With WC, we obtain for Sc$_2$FeRuCo$_4$C$_2$ [I4/mmm, No. 139] (remark: doubtful: it includes the strain energy of another functional's geometry) an E$_f$ of -0.3 eV atom⁻¹.
With vdW-DF2, we obtain for CsMnInCl$_6$ [P312, No. 149] (remark: doubtful: it includes the strain energy of another functional's geometry) an E$_f$ of -1.5 eV atom⁻¹.
Calculations on Sr2Ga3 [Cmcm] with LDA (remark: doubtful: it includes the strain energy of another functional's geometry) yield an E$_f$ of -0.5 eV atom⁻¹.
Calculations on Y5ScCu4 [P4/mmm] with PBEsol yield an E$_f$ of -0.2 eV atom⁻¹.
Calculations on BaGaF$_5$ [C2/c, No. 15] with LDA (remark: doubtful: it includes the strain energy of another functional's geometry) yield an E$_f$ of -3.4 eV atom⁻¹.
Calculations on Y$_4$BiTe$_3$ [Cmmm, No. 65] with LDA yield an E$_f$ of -1.4 eV atom⁻¹.
Calculations on Co$_3$Ru$_3$Ge$_2$Si [P-62m, No. 189] with HSE06 (remark: doubtful: it relaxed to a cell whose proportions differ from the given one's by over 8%) yield an E$_f$ of -0.4 eV atom⁻¹.
With PBEsol, we obtain for V$_3$PdCu [I4mm, No. 107] an E$_f$ of -0.1 eV atom⁻¹.